When Zr-site Sc complexed with O-site Cl (ScZr–ClO) in monoclinic zirconia (charge -1, spin 1/2, on the O site with 3 Zr at a mean 2.09 Å, about C1 symmetry, nucleus: Zr with 7 O at 2.05 to 2.30 Å, 3.29 Å from the atom with the most spin) is calculated with HSE (remark: hardly checked against measurements for such a metal; the orbital term is left out, and may be large; the isotropic part lacks core polarization), the anisotropic component (A∥ − A_iso)/2 of the ⁹¹Zr hyperfine tensor is -0.82 MHz.
When an O-site vacancy (VO) in zircon (ZrSiO4) (charge +1, spin 1/2, about Cs symmetry, nucleus: Zr with 7 O at 2.03 to 2.27 Å, 3.78 Å from the atom with the most spin) is calculated with DD-PBE0 on HSE06 geometries (remark: this charge is never the stable one; the isotropic part lacks core polarization), the anisotropic component (A∥ − A_iso)/2 of the ⁹¹Zr hyperfine tensor is -4.06 MHz.
When Hf-site Zr complexed with O-site N (ZrHf–NO) in baddeleyite-type hafnium oxide (charge +2, spin 1/2, on the O site with 3 Hf at a mean 2.08 Å, about C1 symmetry, nucleus: Zr with 6 O at 2.04 to 2.28 Å and 1 N at 2.15 Å, part of the defect, 2.15 Å from the atom with the most spin) is calculated with DD-PBE0 on HSE06 geometries (remark: the isotropic part lacks core polarization), the anisotropic component (A∥ − A_iso)/2 of the ⁹¹Zr hyperfine tensor is -1.03 MHz.
When Hf-site Sr complexed with Hf-site Mg (SrHf–MgHf) in HfZrO4 (HZO) (space group Pc) (polar orthorhombic phase, Hf and Zr in alternate (001) planes, charge -1, spin 1/2, about C1 symmetry, nucleus: Zr with 7 O at 2.04 to 2.50 Å, 3.46 Å from the atom with the most spin) is calculated with DD-PBE0 on HSE06 geometries (remark: this charge is never the stable one; the isotropic part lacks core polarization), the anisotropic component (A∥ − A_iso)/2 of the ⁹¹Zr hyperfine tensor is -0.55 MHz.
We ran DD-PBE0 on HSE06 geometries on Ga-site Zr complexed with Ga-site Fe (ZrGa–FeGa) in β-gallium oxide (space group C2/m) (charge +1, spin 5/2, on the Ga site with 6 O at a mean 2.00 Å and the Ga site with 6 O at a mean 2.00 Å, about C1 symmetry, nucleus: Zr with 6 O at 2.01 to 2.17 Å, part of the defect, 3.13 Å from the atom with the most spin) (remark: hardly checked against measurements for such a metal; the isotropic part lacks core polarization) and found that its anisotropic component (A∥ − A_iso)/2 of the ⁹¹Zr hyperfine tensor is -0.21 MHz.
We ran r2SCAN on HSE06 geometries on an O-site vacancy complexed with La-site Zr (VO–ZrLa) in hexagonal lanthanum oxide (space group P-3m1) (charge +2, spin 1/2, on the O site with 4 La at a mean 2.39 Å, about C3v symmetry, nucleus: Zr with 6 O at 2.14 to 2.18 Å, part of the defect, 4.04 Å from the atom with the most spin) (remark: hardly checked against measurements for such a metal; the isotropic part lacks core polarization; in a test radical the isotropic part was over 25% off the all-electron value) and found that its anisotropic component (A∥ − A_iso)/2 of the ⁹¹Zr hyperfine tensor is -1.41 MHz.
We ran PBEsol on HSE06 geometries on the N self-interstitial complexed with Al-site Zr (N_{i}–Zr_{Al}) in wurtzite aluminum nitride (charge +1, spin 1/2, about C1 symmetry, nucleus: Zr with 6 N at 2.03 to 2.66 Å, part of the defect, 2.06 Å from the atom with the most spin) (remark: the isotropic part lacks core polarization) and found that its anisotropic component (A∥ − A_iso)/2 of the ⁹¹Zr hyperfine tensor is -3.14 MHz.
When Zr on Si's site next to interstitial Na in α-quartz SiO2 (space group P3221) (charge 0, spin 1/2, about C1 symmetry, nucleus: Zr with 4 O at 1.97 to 2.06 Å, part of the defect and with the most spin) is calculated with r2SCAN on HSE06 geometries (remark: hardly checked against measurements for such a metal; this charge is never the stable one; the orbital term is left out, and may be large; the isotropic part lacks core polarization; in a test radical the isotropic part was over 25% off the all-electron value), the anisotropic component (A∥ − A_iso)/2 of the ⁹¹Zr hyperfine tensor is 10.4 MHz.